Calculated properties

We ran r2SCAN+rVV10 on LaOS(201) covered by cesium fluoride (100) and found that its work of separation W_sep is 0.562 J/m2, its minimum interfacial distance is 2.35 Å and its interface dipole (ID) is -1.15 eV.